Simulation summary

Calculations on trigonal CsIr3O6 (space group P-31m) with DFT (r2SCAN) yield an atomic volume of 17.9 A^3/atom.